Simulation summary

formula & space group & case & method & remark & result & measured \\
\hline
orthorhombic Ta$_{2}$NbRu$_{3}$ & Pmma & (100) face & RPA, on RPBE's structures & - & CO adsorption energy (RPA) -1.83 eV & - \\
monoclinic KSn(C$_{2}$O$_{4}$)F & P2$_{1}$/c & - & r2SCAN+rVV10 & - & crystallographic density D$_{x}$ 3.41 g/cm³; energy relative to competing phases 126 meV atom⁻¹; atomisation energy per atom 5.24 eV per atom & - \\
hexagonal CdZr$_{3}$N$_{2}$ & P6$_{3}$/mmc & - & r²SCAN & - & volume 16 Å^3/atom & - \\
hexagonal AlZr$_{3}$N$_{2}$ & P6$_{3}$/mmc & (10-12) face & r2SCAN+rVV10 & - & E$_{surf}$ 2.0 J/m^2 & - \\
BiTeS & C2/m & - & r2SCAN+rVV10 & - & magnetization M 0.0 μ_B/atom & - \\
cubic ScPd$_{6}$Cu & Fm-3m & - & r²SCAN & - & volume 15 Å^3/atom & - \\
trigonal Li$_{2}$Ni$_{3}$Zn$_{4}$ & P-3m1 & (11-20) face, spin-restricted & r²SCAN & - & work function φ 4.1 eV & - \\
GdZn & Pm-3m & - & r²SCAN & - & maximum magnetic moment on an individual atom 7.30 μ_B; μ_0M_s 1.96 T; absolute spin polarisation at the Fermi level 13 %; energy by which FM order is favored over the best competing order 36 meV per magnetic atom & saturation moment per atom = 3.35 μB (CsCl type) \\
tetragonal SnGeO$_{4}$ & I4$_{1}$md & - & G0W0 with the Wannier-Mott model (from r2SCAN) & with the binding by the Wannier-Mott model & calculated optical energy gap from BSE on top of G0W0 3.37 eV; lowest G₀W₀-BSE excitation energy at Q = 0 3.37 eV & - \\
calcite calcium carbonate & R-3c & (10-17) face & r²SCAN & perhaps lowered by a distortion & E$_{surf}$ 0.6 J/m^2 & CaCO3 (R-3c): surface energy = 0.23 J/m² (single crystal, 298 K) \\
monoclinic germanium ditelluride (GeTe$_{2}$) & P2$_{1}$/c & - & r2SCAN+rVV10 & - & G 8 GPa; tensile modulus 19 GPa & - \\
alpha-strontium aluminate & - & - & r²SCAN & - & crystallographic density D$_{x}$ 3.56 g/cm³; energy relative to competing phases -7 meV atom⁻¹; atomisation energy per atom 6.23 eV per atom & - \\
monoclinic Ir$_{16}$ZnSi$_{15}$ & Cm & - & r²SCAN & - & G 100 GPa; tensile modulus 262 GPa & - \\
α-lead dioxide & Pbcn & Se interstitial defect (Se$_{i}$) & r²SCAN & with the framework broken & E$_{b}$ of one added Se atom -0.06 eV & - \\
monoclinic Rh$_{6}$Ga$_{19}$ & C2/m & - & r²SCAN & - & magnetization M 0.0 μ_B/atom & - \\
rhombohedral CeThCN & R3m & - & r²SCAN & - & G 76 GPa; tensile modulus 190 GPa & - \\
Zr2InN & P63/mmc & (0001) surface, slab: large & RPBE & - & adsorption energy of atomic hydrogen at the GGA-RPBE level -1.283 eV & - \\
LiTi4O8 & Cm & (001) surface & r²SCAN & - & E$_{surf}$ 0.7 J/m^2 & - \\
CuAu-ordered InGaSb2 & P-4m2 & - & r2SCAN+rVV10 & - & crystallographic density D$_{x}$ 5.64 g/cm³; energy relative to competing phases 17 meV atom⁻¹; atomisation energy per atom 3.00 eV per atom & - \\
Pb15TaTe24 & P1 & - & r2SCANh & - & formation energy from the elements -0.3 eV per atom & - \\
Zr2Ni3Al5 & Cmc21 & - & r²SCAN & - & crystallographic density D$_{x}$ 5.43 g/cm³; energy relative to competing phases 42 meV atom⁻¹; atomisation energy per atom 4.97 eV per atom; Fermi-level density of states 0.40 per eV per atom & - \\
CeZnGeO & P4/nmm & - & r²SCAN & - & maximum magnetic moment on an individual atom 0.49 μ_B; μ_0M_s 0.00 T; absolute spin polarisation at the Fermi level 0.00 %; energy by which FM order is favored over the best competing order -13 meV per magnetic atom & - \\
orthorhombic manganese aluminum germanide (MnAlGe) & Imm2 & - & r²SCAN & - & crystallographic density D$_{x}$ 6.02 g/cm³; energy relative to competing phases 146 meV atom⁻¹; atomisation energy per atom 3.64 eV per atom; Fermi-level density of states 0.29 per eV per atom & MnAlGe (tetragonal, P4/nmm): density = 5.65 g/cm³ \\
orthorhombic FeCoNi$_{3}$ & Cmcm & neutral vacancy on the Ni sublattice (VNi), Ni-rich regime & r²SCAN & - & ΔE$_{f}$ 1.7 eV & - \\
VFeCo4Ga2 & P4/mmm & - & r²SCAN & - & maximum magnetic moment on an individual atom 3.09 μ_B; μ_0M_s 0.00 T; absolute spin polarisation at the Fermi level 0.00 %; energy by which FM order is favored over the best competing order -14 meV per magnetic atom & - \\
AgAsS2 & R-3 & - & r2SCAN+rVV10 & - & bulk elastic modulus 38 GPa & - \\
MgZn2S3 & Cmc21 & - & r2SCANh & - & volume 21 Å^3/atom & - \\
triclinic Ba$_{7}$TiW$_{8}$O$_{32}$ & P1 & - & B3LYP & the magnetic order is undecided & magnetization M 0.0 μ_B/atom & - \\
orthorhombic RbBiZnTe$_{3}$ & Cmcm & - & r2SCAN+rVV10 & - & formation energy from the elements -0.7 eV per atom & - \\
tetragonal YCo$_{9}$Si$_{4}$ & I4/mcm & - & r²SCAN & - & average energy of a set of vacancies 1.43 eV & - \\
triclinic Ca$_{8}$La$_{8}$Mn$_{7}$Fe$_{8}$RhO$_{48}$ & P1 & - & r2SCAN+U & - & G 83 GPa; tensile modulus 218 GPa & - \\
hexagonal Mg$_{2}$V$_{3}$O$_{8}$ & P6$_{3}$mc & - & r2SCAN+U & - & volume 11 Å^3/atom & - \\